{"compound": "TlCdCsCl6", "space_group": "P312", "system": "-0.75% biaxial strain in the (0001) plane", "method": "r²SCAN", "lattice strain perpendicular to the (0001) planes [%]": 0.987}
{"compound": "h-BN", "space_group": "P63/mmc", "system": "-2.4% biaxial strain in the (0001) plane", "method": "r2SCAN+rVV10", "lattice strain perpendicular to the (0001) planes [%]": 0.009}
{"compound": "PtSnTiS6", "space_group": "R3", "system": "-2.4% biaxial strain in the (0001) plane", "method": "r2SCAN+D3(BJ)", "lattice strain perpendicular to the (0001) planes [%]": 2.384}
{"compound": "AlGa2NP2", "space_group": "P3m1", "system": "+3% biaxial strain in the (0001) plane", "method": "r²SCAN", "lattice strain perpendicular to the (0001) planes [%]": -1.298}
{"compound": "PtLaI", "space_group": "P-3m1", "system": "+1.5% biaxial strain in the (0001) plane", "method": "HSE06+D3", "lattice strain perpendicular to the (0001) planes [%]": -1.749}
{"compound": "InYAgNaI6", "space_group": "R3", "system": "+2% biaxial strain in the (0001) plane", "method": "HSE", "lattice strain perpendicular to the (0001) planes [%]": -2.146}
{"compound": "ordered W0.5Mo0.5S1.75Se0.25", "space_group": "P3m1", "system": "-1.5% biaxial strain in the (0001) plane", "method": "r2SCAN+D3(BJ)", "lattice strain perpendicular to the (0001) planes [%]": 0.578}
{"compound": "Ir3Mo", "space_group": "P63/mmc", "system": "-0.75% biaxial strain in the (0001) plane", "method": "r²SCAN", "lattice strain perpendicular to the (0001) planes [%]": 0.466}